ZnInGaTe4 (space group I-4), at 300 K by r²SCAN+rVV10 => a-axis phonon thermal conductivity κph 4.0 W/m·K, κL along b 4.0 W/m·K, lattice part of the thermal conductivity along c 4.6 W/m·K
melilite-type Eu2MgSi2O7, absolute temperature 600 K by r2SCAN => a-axis phonon thermal conductivity κph 1.6 W/m·K, κL along b 1.6 W/m·K, lattice part of the thermal conductivity along c 0.91 W/m·K
TiSn3O8 (space group No. 71), absolute temperature 600 K by r2SCAN => lattice thermal conductivity κL 9.7 W/m·K, isotope-pure lattice thermal conductivity (LTC) 9.8 W/m·K, lattice thermal conductivity of a polycrystal with 100 nm grains 7.1 W/m·K, lattice thermal diffusivity 3.0 mm²/s, ρc_v 3.26 MJ/(m³ K), heat-capacity-weighted anharmonic linewidth-to-frequency ratio in percent 3.2
ZnVO3F (space group No. 11), absolute temperature 300 K by r2SCAN => a-axis phonon thermal conductivity κph 2.0 W/m·K, κL along b 2.8 W/m·K, lattice part of the thermal conductivity along c 2.5 W/m·K
RbGaSbH (space group No. 156), absolute temperature 300 K by r²SCAN+rVV10 => lattice thermal conductivity κL 3.5 W/m·K, isotope-pure lattice thermal conductivity (LTC) 3.6 W/m·K, lattice thermal conductivity of a polycrystal with 100 nm grains 2.8 W/m·K, lattice thermal diffusivity 2.8 mm²/s, ρc_v 1.28 MJ/(m³ K), heat-capacity-weighted anharmonic linewidth-to-frequency ratio in percent 1.5
AuCrSe4 (space group No. 10), absolute temperature 600 K by r2SCAN => lattice thermal conductivity κL 5.5 W/m·K, isotope-pure lattice thermal conductivity (LTC) 5.6 W/m·K, lattice thermal conductivity of a polycrystal with 100 nm grains 4.0 W/m·K, lattice thermal diffusivity 3.1 mm²/s, ρc_v 1.80 MJ/(m³ K), heat-capacity-weighted anharmonic linewidth-to-frequency ratio in percent 1.7
zircon-type ScPO4, absolute temperature 300 K by r2SCAN => a-axis phonon thermal conductivity κph 14 W/m·K, κL along b 14 W/m·K, lattice part of the thermal conductivity along c 22 W/m·K
francisite-type BiCu3O2(SeO3)2I, absolute temperature 300 K by r²SCAN+rVV10 => a-axis phonon thermal conductivity κph 2.3 W/m·K, κL along b 2.6 W/m·K, lattice part of the thermal conductivity along c 1.1 W/m·K
Hf2ZrNi4Bi2Sb2 (space group I-42m), at 300 K by r2SCAN => lattice thermal conductivity κL 7.4 W/m·K, isotope-pure lattice thermal conductivity (LTC) 7.5 W/m·K, lattice thermal conductivity of a polycrystal with 100 nm grains 3.9 W/m·K, lattice thermal diffusivity 3.9 mm²/s, ρc_v 1.91 MJ/(m³ K), heat-capacity-weighted anharmonic linewidth-to-frequency ratio in percent 0.72
VO (space group No. 59), absolute temperature 300 K by r²SCAN+U => a-axis phonon thermal conductivity κph 74 W/m·K, κL along b 59 W/m·K, lattice part of the thermal conductivity along c 55 W/m·K
EuCdB5O10 (space group No. 14), absolute temperature 600 K by r2SCAN => lattice thermal conductivity κL 2.0 W/m·K, isotope-pure lattice thermal conductivity (LTC) 2.1 W/m·K, lattice thermal conductivity of a polycrystal with 100 nm grains 1.8 W/m·K, lattice thermal diffusivity 0.58 mm²/s, ρc_v 3.53 MJ/(m³ K), heat-capacity-weighted anharmonic linewidth-to-frequency ratio in percent 2.5
P2Te2O9 (space group No. 9), absolute temperature 300 K by r2SCAN => lattice thermal conductivity κL 2.5 W/m·K, isotope-pure lattice thermal conductivity (LTC) 2.5 W/m·K, lattice thermal conductivity of a polycrystal with 100 nm grains 1.8 W/m·K, lattice thermal diffusivity 1.2 mm²/s, ρc_v 2.13 MJ/(m³ K), heat-capacity-weighted anharmonic linewidth-to-frequency ratio in percent 2.4
SrTi(BO3)2 (space group R-3), at 600 K by r2SCAN => lattice thermal conductivity κL 3.0 W/m·K, isotope-pure lattice thermal conductivity (LTC) 3.0 W/m·K, lattice thermal conductivity of a polycrystal with 100 nm grains 2.6 W/m·K, lattice thermal diffusivity 0.95 mm²/s, ρc_v 3.13 MJ/(m³ K), heat-capacity-weighted anharmonic linewidth-to-frequency ratio in percent 4.8
cubic Y2O3 (space group Ia-3), at 300 K by r2SCAN => lattice thermal conductivity κL 13 W/m·K, isotope-pure lattice thermal conductivity (LTC) 13 W/m·K, lattice thermal conductivity of a polycrystal with 100 nm grains 6.7 W/m·K, lattice thermal diffusivity 5.9 mm²/s, ρc_v 2.24 MJ/(m³ K), heat-capacity-weighted anharmonic linewidth-to-frequency ratio in percent 1.3; vs lab value: thermal conductivity 13.4 W/(m K) (single crystal, 298 K)
SrGeIrO6 (space group No. 163), absolute temperature 600 K by r2SCAN => lattice thermal conductivity κL 3.4 W/m·K, isotope-pure lattice thermal conductivity (LTC) 3.4 W/m·K, lattice thermal conductivity of a polycrystal with 100 nm grains 2.7 W/m·K, lattice thermal diffusivity 1.2 mm²/s, ρc_v 2.84 MJ/(m³ K), heat-capacity-weighted anharmonic linewidth-to-frequency ratio in percent 3.0
MgMnO3 ilmenite, absolute temperature 600 K by r²SCAN+U => lattice thermal conductivity κL 9.9 W/m·K, isotope-pure lattice thermal conductivity (LTC) 10 W/m·K, lattice thermal conductivity of a polycrystal with 100 nm grains 7.1 W/m·K, lattice thermal diffusivity 2.5 mm²/s, ρc_v 3.89 MJ/(m³ K), heat-capacity-weighted anharmonic linewidth-to-frequency ratio in percent 1.8
Sc2S3 (space group No. 164), absolute temperature 600 K by r²SCAN+rVV10 => lattice thermal conductivity κL 3.3 W/m·K, isotope-pure lattice thermal conductivity (LTC) 3.4 W/m·K, lattice thermal conductivity of a polycrystal with 100 nm grains 2.6 W/m·K, lattice thermal diffusivity 1.8 mm²/s, ρc_v 1.87 MJ/(m³ K), heat-capacity-weighted anharmonic linewidth-to-frequency ratio in percent 3.5
HgZnTe2 (space group I-42d), at 300 K by r²SCAN+rVV10 => lattice thermal conductivity κL 1.0 W/m·K, isotope-pure lattice thermal conductivity (LTC) 1.1 W/m·K, lattice thermal conductivity of a polycrystal with 100 nm grains 0.67 W/m·K, lattice thermal diffusivity 0.81 mm²/s, ρc_v 1.29 MJ/(m³ K), heat-capacity-weighted anharmonic linewidth-to-frequency ratio in percent 4.1
VSb2O5 (space group No. 62), absolute temperature 600 K by r²SCAN+U => a-axis phonon thermal conductivity κph 2.6 W/m·K, κL along b 1.2 W/m·K, lattice part of the thermal conductivity along c 0.67 W/m·K
BiScS3 (space group No. 11), absolute temperature 300 K by r²SCAN+rVV10 => lattice thermal conductivity κL 3.0 W/m·K, isotope-pure lattice thermal conductivity (LTC) 3.0 W/m·K, lattice thermal conductivity of a polycrystal with 100 nm grains 2.0 W/m·K, lattice thermal diffusivity 2.0 mm²/s, ρc_v 1.52 MJ/(m³ K), heat-capacity-weighted anharmonic linewidth-to-frequency ratio in percent 2.3
Tm2CdS4 (space group No. 227), absolute temperature 300 K by r2SCAN => lattice thermal conductivity κL 6.9 W/m·K, isotope-pure lattice thermal conductivity (LTC) 7.0 W/m·K, lattice thermal conductivity of a polycrystal with 100 nm grains 2.8 W/m·K, lattice thermal diffusivity 4.4 mm²/s, ρc_v 1.57 MJ/(m³ K), heat-capacity-weighted anharmonic linewidth-to-frequency ratio in percent 1.6
Tl2PbHfS4 (space group No. 15), absolute temperature 300 K by r²SCAN+rVV10 => a-axis phonon thermal conductivity κph 0.85 W/m·K, κL along b 1.1 W/m·K, lattice part of the thermal conductivity along c 1.0 W/m·K
CaBiO(PO4) (space group No. 2), absolute temperature 300 K by r2SCAN => lattice thermal conductivity κL 2.7 W/m·K, isotope-pure lattice thermal conductivity (LTC) 2.7 W/m·K, lattice thermal conductivity of a polycrystal with 100 nm grains 2.1 W/m·K, lattice thermal diffusivity 1.3 mm²/s, ρc_v 2.14 MJ/(m³ K), heat-capacity-weighted anharmonic linewidth-to-frequency ratio in percent 3.0
Gd2GeO5 (space group No. 14), absolute temperature 300 K by r2SCAN => a-axis phonon thermal conductivity κph 1.7 W/m·K, κL along b 2.4 W/m·K, lattice part of the thermal conductivity along c 2.5 W/m·K